We ran DFT (r2SCAN) on N_O in a-InGaZnO4 (cooling rate 3 K/ps) (charge state 0, N–Zn bond length 1.99 Å, N–In bond lengths 2.09 and 2.10 Å) (remark: a learned potential made the glass) and found that its net Bader charge of that nitrogen atom is -1.09 e. When N on O's site in amorphous In-Zn oxide (In:Zn = 1:1) (charge 0, with N bonded to In at 2.10 Å, In at 2.16 Å, In at 2.19 Å, In at 2.40 Å) is calculated with DFT (r2SCAN) (remark: a learned potential made the glass), the net Bader charge of that nitrogen atom is -1.19 e.